compound; symmetry; system; method; remark; result; measured
cubic gallium(III) nitride; -; (001) in-plane biaxial strain of -0.75%; PBE; -; static permittivity 10.9; unstrained GaN (zincblende, F-43m): static permittivity 9.3
Gd5Ni9As4P3; P-6, #174; -; PBE+U; -; net moment 1.68 μB per atom; -
SnTi3S8; P-4, #81; -; BLYP; doubtful: it relaxed to a cell whose proportions differ from the given one's by over 8%; hole mass (harmonic mean over directions) 2.375 m_e; -
ordered In0.75Ga0.25Se; P3m1, #156; ε_[0001] = -1%, uniaxial; PBE+D3(BJ); -; "lattice constant a 3.968 Å; lattice constant c 16.43 Å; density 5.410 g/cm³; mean distance to the nearest neighbour 2.615 Å; shortest distance from Ga to its first shell of neighbours 2.539 Å; longest distance from Ga to its first shell of neighbours 2.622 Å"; -
Ga2AlAs3; I-4m2; +3% biaxial strain in the (001) plane; PET-MAD-S 1.6 (machine-learned potential); -; volume 23.6 Å³ per atom; -
InGaAl2N4; P3m1, #156; -; LDA; doubtful: it includes the strain energy of another functional's geometry; energy of formation -1.05 eV per atom; -
ordered W0.25Mo0.75O3; -; ultrathin sheet, in-plane strain: +1%, biaxial; r2SCAN; -; mean electron mass 0.66 electron masses; -
wurtzite cadmium selenide; P63mc, #186; -; LDA; -; "lattice constant a 4.259 Å; lattice constant c 6.961 Å; density 5.812 g/cm³; mean distance to the nearest neighbour 2.608 Å"; a = 4.298, c = 7.002 Å (wurtzite, 298 K, X-ray diffraction), density 5.6738 g/cm³ (cadmoselite, X-ray density)